Simulation summary

Compound & Symmetry & System & Method & Remark & Result \\
\hline
zinc-blende InP & F-43m & N on P's site next to P on In's site, charge +1, spin 1/2, about C3v symmetry, nucleus: In with 4 P at 2.55 to 2.56 Å, 4.43 Å from the atom with the most spin, mean of 3 alike & HSE06 & this charge is never the stable one; the isotropic part lacks core polarization & indium-115 isotropic HFC constant -7.48 MHz; axial hyperfine parameter b for indium-115 (with A∥ = a + 2b) -0.28 MHz \\
wurtzite gallium mononitride & - & In atom occupying a Ga lattice site next to a Cd atom occupying a Ga lattice site, charge +1, spin 1, about C1 symmetry, nucleus: Ga with 4 N at 1.93 to 1.96 Å, 1.96 Å from the atom with the most spin & HSE06 & - & nuclear quadrupole coupling constant (NQCC) of gallium-69 14.2 MHz; quadrupole asymmetry parameter 0.02; spin-up minus spin-down electron count in the atom's Voronoi cell -0.003 electrons; integrated s spin density inside the atomic PAW sphere -0.005 electrons; PAW-sphere p spin population of the atom -0.004 electrons; N$_{d}$↑ − N$_{d}$↓ in the atom's PAW sphere 0.008 electrons \\
a single Ir adatom on Re(0001) & - & - & r²SCAN+rVV10 & - & adatom–Re bond length (shortest) at the most stable site 2.44 Å; height above the topmost atom of the clean surface at the most stable adsorption site 1.87 Å; Bader charge at the most stable site -0.59 e; adatom local spin magnetic moment, magnitude, by Hirshfeld analysis at the energetically most favourable site 0.00 μ_B; ΔE(hcp − fcc) -0.590 eV \\
amorphous In-Ga-Zn-O (In:Ga:Zn = 4:1:1) & - & In atom (bonded to 6 O; 3.95 Å from the defect) at an O vacancy (charge +2; the missing O was bonded to 2 In and 1 Ga; nearest metals In at 2.5 Å, Ga at 2.6 Å, In at 2.6 Å, In at 3.2 Å and In at 3.5 Å) & r²SCAN & such values missed their lab check, which had only other elements; a learned potential made the glass & ¹¹⁵In NMR quadrupolar coupling parameter C_Q 271 MHz; η (EFG) 0.41 \\
Ir(acac)2* → Ir(CH$_{3}$C(O)CHC(CH$_{2}$)O)(acac)* + H* on Ir(100) & - & acac: acetylacetonate & r²SCAN+rVV10//rev-vdW-DF2 & the same calculation in rev-vdW-DF2 missed its lab check; the barrier may be far too high, as the path may not begin at the reactant's lowest pose & activation barrier relative to the adsorbed reactant 0.82 eV \\
hexagonal tantalum(III) nitride & P$\bar{6}$2m, hexagonal & interstitial B (B$_{\mathrm{i}}$) diffusion, at rest B takes a site of N and pushes that atom out & RPBE on rescaled r²SCAN geometries & not checked against measurements & classical energy barrier to three-dimensional migration (no ZPE) 3.20 eV; 3D diffusion barrier with r2SCAN zero-point correction 3.17 eV \\
NiSi & Pnma & Al-Al pair (Al on Si's site), MnP type structure, 96-site supercell, 2.98 Å apart, on lattice sites 3.16 Å apart, sharing 2 host neighbours & r²SCAN & - & relaxation volume change ΔV$_{rel}$ on pairing 0.2 Å³; maximum host-atom displacement 0.17 Å; q$_{Bader}$(Al), lower of 2 distinct values 1.89 e; Bader charge on Al (higher of 2 distinct values) 1.91 e; nearest-neighbor Al–Ni distance (smaller of 2 distinct values) 2.35 Å; minimum Al–Ni separation (largest of its 2 different values) 2.37 Å \\
β-gallium sesquioxide & C2/m, monoclinic & Ga interstitial next to a Ca atom occupying a Ga lattice site, charge +1, spin 1/2, on the Ga site with 6 O at a mean 2.00 Å, about C1 symmetry & r²SCAN on HSE06 geometries & this charge is never the stable one & integrated spin density summed over all Ca sites 0.00 electrons; integrated spin density summed over all Ga sites 0.49 electrons; integrated spin density summed over all O sites 0.51 electrons \\